Calculated properties

According to DFT (r2SCAN), Ba₂InCrN₄ (space group No. 12) has a magnetic moment of 0.00 Bohr magnetons per atom.
At the DFT (r2SCAN) level, V9Ni2Si (space group P-3c1) shows a magnetic moment of 0.00 Bohr magnetons per atom.
At the DFT (r2SCAN) level, Ti₄Fe₄Rh₃Sn₄ (space group No. 215) shows a magnetic moment of 0.18 Bohr magnetons per atom.
According to r²SCAN+rVV10, Ag₅AlS₄ (space group No. 82) has a magnetic moment of 0.00 Bohr magnetons per atom.
According to r²SCANh, BaSrVWO6 (space group R-3) has a magnetic moment of 0.00 Bohr magnetons per atom.
According to DFT (r2SCAN), NaSbO(O₂) (space group No. 12) has a magnetic moment of 0.00 Bohr magnetons per atom.
According to DFT (r2SCAN), CuInO (space group No. 147) has a magnetic moment of 0.00 Bohr magnetons per atom.
At the r²SCAN+rVV10 level, Cu₃Ga₂P₄ (space group No. 6) shows a magnetic moment of 0.00 Bohr magnetons per atom.